a Si dangling bond (backed by two Si and one O) near the interface of Al2O3 on Si(001), 0.6 Å into the Si from interface 1, the upper (001) face of Si against Al2O3, total charge 0, reaction: among the atoms of Si-H + HCl, a step that breaks Si-H and O-H and forms Si-Cl, Al-O and H-H
functional: HISS
remark: one path at one site in one model; the products have a lower arrangement; not checked against measurements
final-state energy relative to the isolated neutral passivated site and gas-phase HCl: 0.71 eV

Ge dangling bond back-bonded to two Ge and one O near the GeO2/Ge(001) interface, 0.9 Å into the Ge from interface 1, total charge 0, reaction: among the atoms of Ge-H + HCl, a step that breaks Ge-H and O-H and forms Ge-Cl and H-H
functional: HISS
remark: one path at one site in one model; the products have a lower arrangement; not checked against measurements
final-state energy relative to the isolated neutral passivated site and gas-phase HCl: 1.81 eV